Calculated properties

According to r²SCAN, an excess Cd atom dissolved in fluorosilicate glass (SiOF) at 7% F (q = +1, average of the lowest-energy sites of the cells) (remark: this method missed its lab check; the glass is a bond-switching model) has a d<sub>NN</sub> of Cd of 2.54 Å.